DFT results

crystal & symmetry & case & method & D(E) averaged from about 0.2 eV below to about 0.2 eV above E_F [states/eV per atom] \\
\hline
Ir₂PtNiAl₂ & P4mm & cell parameters taken from Co₂PtNiAl₂ & AM05 & 0.654 \\